{"compound": "monoclinic P21/c Hf0.25Zr0.75O2 with 12.5% cation-site La doping and 3.12% of O sites vacant for charge compensation", "system": "zero stress, one Zr21Hf7La4O62 special quasirandom structure (SQS)", "method": "r2SCAN+rVV10", "remark": "not checked against measurements; the polar phase is strongly distorted", "energy relative to the polar orthorhombic Pca2_1 phase [meV per formula unit]": 5.0}
{"compound": "interstitial H in amorphous In-Ga-Sn-Zn oxide (In:Ga:Sn:Zn = 2:1:1:2)", "system": "145-atom sample no. 6", "method": "DD-PBE0", "remark": "a learned potential made the glass; not checked against measurements", "position of the (+1/-1) defect level below the bottom of the conduction band (energetically most favourable site for each charge, hydride centres only at -1) [eV]": -0.86, "energy separation EC − ET for the +1/-1 transition between the lowest-energy sites of the two charge states [eV]": -0.59}
{"compound": "α-Al2O3", "space_group": "R-3c", "system": "Ga on Al's site next to a vacancy of O, net spin 0 μB at charge 0 and 1 μB at charge -1", "method": "r²SCAN", "remark": "the carrier changes its orbital on the way; such barriers missed their lab check, and real ones can be far lower", "electron capture barrier from Marcus theory (initial charge state 0) [eV]": 0.08}
{"compound": "Si4O5N2 on Si(001)", "system": "Si atom (bonded to 1 H at 1.49 Å and 3 Si at 2.29 to 2.34 Å; bonded to the added H; 0.9 Å into the Si from the interface) at interstitial H (charge -1; 1.0 Å into the Si from the interface) in a stack", "method": "PBEsol ΔSCF on HSE06 geometries", "remark": "atoms' shifts narrowly missed their lab check; one small model of the interface; a bond of the stack has broken; the frozen core made Si's shifts 12% too large in test molecules", "change in the same atom's Si 2p binding energy on introducing the defect [eV]": -0.48, "initial-state term of ΔEB(Si 2p) relative to the same atom in the defect-free model [eV]": -0.47, "core-hole screening contribution to the Si 2p shift with respect to the same atom in the absence of the defect [eV]": -0.01}